Calculated properties

α-BeH2 [Ibam] was studied in r2SCAN, where its clamped-ion dielectric permittivity ε(∞) equals 3.13, its phonon contribution to the static permittivity equals 1.30, its index of refraction (n) equals 1.77, its n_max − n_min equals 0.041, its below-gap reflectance equals 0.077 and its electronic polarizability volume equals 2.31 Å³ per formula unit. In experiments on BeH2 (phase not stated), the refractive index is 1.648 (at 589 nm).
monoclinic Bi3AsS3 [P2_1/m] was studied in r²SCAN and r²SCAN+rVV10 (remark: has imaginary modes), where its clamped-ion dielectric permittivity ε(∞) equals 24.1, its index of refraction (n) equals 4.91, its n_max − n_min equals 1.848, its below-gap reflectance equals 0.438, its electronic polarizability volume equals 40.1 Å³ per formula unit and its highest infrared-active longitudinal optical mode frequency equals 301 1/cm.
orthorhombic SrTb2O4 [Pnma] was studied in r2SCAN, where its clamped-ion dielectric permittivity ε(∞) equals 3.94, its phonon contribution to the static permittivity equals 16.2, its index of refraction (n) equals 1.98, its n_max − n_min equals 0.052, its below-gap reflectance equals 0.109 and its electronic polarizability volume equals 12.2 Å³ per formula unit.
monoclinic Ca2RhSbO6 [P2_1/c] was studied in HSE06, where its clamped-ion dielectric permittivity ε(∞) equals 4.74, its index of refraction (n) equals 2.18, its n_max − n_min equals 0.024, its below-gap reflectance equals 0.137 and its electronic polarizability volume equals 15.6 Å³ per formula unit.
Co-åkermanite (Ca2CoSi2O7) was studied in HSE06, where its clamped-ion dielectric permittivity ε(∞) equals 2.83, its index of refraction (n) equals 1.68, its n_max − n_min equals 0.022, its below-gap reflectance equals 0.065 and its electronic polarizability volume equals 13.9 Å³ per formula unit. In experiments on Ca2CoSi2O7 (P-421m), the refractive index is 1.6764 (at 589 nm, greatest principal value).
orthorhombic potassium strontium phosphate (KSrPO4) [Pnma] was studied in r2SCAN (remark: has imaginary modes), where its clamped-ion dielectric permittivity ε(∞) equals 2.69, its index of refraction (n) equals 1.64, its n_max − n_min equals 0.002, its below-gap reflectance equals 0.059, its electronic polarizability volume equals 8.45 Å³ per formula unit and its highest infrared-active longitudinal optical mode frequency equals 1101 1/cm.
Within r2SCAN, rhombohedral scandium sulfate (Sc2(SO4)3) [R-3c] (remark: has imaginary modes) is found to have a clamped-ion dielectric permittivity ε(∞) of 2.62, an index of refraction (n) of 1.62, a n_max − n_min of 0.023, a below-gap reflectance of 0.056, an electronic polarizability volume of 21.1 Å³ per formula unit and a highest infrared-active longitudinal optical mode frequency of 1292 1/cm.
Within r2SCAN, tetragonal HgAu2F8 [P4/mcc] is found to have a clamped-ion dielectric permittivity ε(∞) of 2.93, a phonon contribution to the static permittivity of 2.36, an index of refraction (n) of 1.71, a n_max − n_min of 0.103, a below-gap reflectance of 0.069 and an electronic polarizability volume of 16.4 Å³ per formula unit.
Within r²SCAN and HSE06, Ca2InOsO6 [P21/c] is found to have a clamped-ion dielectric permittivity ε(∞) of 4.63, a phonon contribution to the static permittivity of 12.8, an index of refraction (n) of 2.15, a n_max − n_min of 0.043, a below-gap reflectance of 0.133 and an electronic polarizability volume of 16.0 Å³ per formula unit.
monoclinic Sr7Mn4O12 [P2_1/c] was studied in HSE06, where its clamped-ion dielectric permittivity ε(∞) equals 4.19, its index of refraction (n) equals 2.05, its n_max − n_min equals 0.121, its below-gap reflectance equals 0.118 and its electronic polarizability volume equals 41.3 Å³ per formula unit.
Within HSE06, monoclinic K2VO2(PO4) [P2_1/c] is found to have a clamped-ion dielectric permittivity ε(∞) of 2.44, an index of refraction (n) of 1.56, a n_max − n_min of 0.046, a below-gap reflectance of 0.048 and an electronic polarizability volume of 12.5 Å³ per formula unit.
Within HSE06, orthorhombic Ag2SiTe3 [Cmc2_1] is found to have a clamped-ion dielectric permittivity ε(∞) of 8.87, an index of refraction (n) of 2.98, a n_max − n_min of 0.193, a below-gap reflectance of 0.247 and an electronic polarizability volume of 31.0 Å³ per formula unit.
BiRuF6 [R-3] was studied in r²SCAN and HSE06, where its clamped-ion dielectric permittivity ε(∞) equals 2.92, its phonon contribution to the static permittivity equals 6.30, its index of refraction (n) equals 1.71, its n_max − n_min equals 0.046, its below-gap reflectance equals 0.068 and its electronic polarizability volume equals 11.2 Å³ per formula unit.
Within HSE06, monoclinic LaSc3S6 [P2_1/m] is found to have a clamped-ion dielectric permittivity ε(∞) of 6.93, an index of refraction (n) of 2.63, a n_max − n_min of 0.042, a below-gap reflectance of 0.202 and an electronic polarizability volume of 33.6 Å³ per formula unit.
Within PBEsol+U, calcite-type VBO3 [R-3c] is found to have a clamped-ion dielectric permittivity ε(∞) of 5.06, a phonon contribution to the static permittivity of 4.91, an index of refraction (n) of 2.25, a n_max − n_min of 0.084, a below-gap reflectance of 0.148 and an electronic polarizability volume of 6.13 Å³ per formula unit.
antifluorite rubidium sulfide was studied in r²SCAN and r²SCAN+rVV10, where its clamped-ion dielectric permittivity ε(∞) equals 3.00, its phonon contribution to the static permittivity equals 2.64, its index of refraction (n) equals 1.73, its n_max − n_min equals 0.000, its below-gap reflectance equals 0.072 and its electronic polarizability volume equals 10.9 Å³ per formula unit.
monoclinic C8H4MnO4 [P2/c] was studied in HSE06, where its clamped-ion dielectric permittivity ε(∞) equals 3.06, its index of refraction (n) equals 1.75, its n_max − n_min equals 0.340, its below-gap reflectance equals 0.074 and its electronic polarizability volume equals 16.8 Å³ per formula unit.
Within r²SCAN+U and HSE06, triclinic MgV4O10 [P-1] is found to have a clamped-ion dielectric permittivity ε(∞) of 4.54, a phonon contribution to the static permittivity of 12.6, an index of refraction (n) of 2.13, a n_max − n_min of 0.304, a below-gap reflectance of 0.130 and an electronic polarizability volume of 23.5 Å³ per formula unit.
Within r2SCAN, monoclinic Rb2(H3PO4)(SeO4) [Pc] is found to have a clamped-ion dielectric permittivity ε(∞) of 2.30, a phonon contribution to the static permittivity of 3.43, an index of refraction (n) of 1.52, a n_max − n_min of 0.048, a below-gap reflectance of 0.042 and an electronic polarizability volume of 15.9 Å³ per formula unit.
triclinic SrY2Si3O10 [P-1] was studied in HSE06, where its clamped-ion dielectric permittivity ε(∞) equals 2.94, its index of refraction (n) equals 1.71, its n_max − n_min equals 0.022, its below-gap reflectance equals 0.069 and its electronic polarizability volume equals 19.3 Å³ per formula unit.
Within r²SCAN+U and HSE06, triclinic CoMoO3(SeO3)·H2O [P-1] is found to have a clamped-ion dielectric permittivity ε(∞) of 3.74, a phonon contribution to the static permittivity of 6.16, an index of refraction (n) of 1.93, a n_max − n_min of 0.146, a below-gap reflectance of 0.101 and an electronic polarizability volume of 15.5 Å³ per formula unit.
Within HSE06, orthorhombic (O2)ZrF5 [Cmmm] is found to have a clamped-ion dielectric permittivity ε(∞) of 3.87, an index of refraction (n) of 1.97, a n_max − n_min of 0.956, a below-gap reflectance of 0.106 and an electronic polarizability volume of 13.0 Å³ per formula unit.
Within HSE06, monoclinic double perovskite strontium yttrium niobate is found to have a clamped-ion dielectric permittivity ε(∞) of 4.00, an index of refraction (n) of 2.00, a n_max − n_min of 0.009, a below-gap reflectance of 0.111 and an electronic polarizability volume of 16.8 Å³ per formula unit.
Within r²SCAN+U and HSE06, rhombohedral Ba2Mn(BO3)2 [R-3m] is found to have a clamped-ion dielectric permittivity ε(∞) of 3.33, a phonon contribution to the static permittivity of 9.59, an index of refraction (n) of 1.82, a n_max − n_min of 0.118, a below-gap reflectance of 0.085 and an electronic polarizability volume of 14.9 Å³ per formula unit.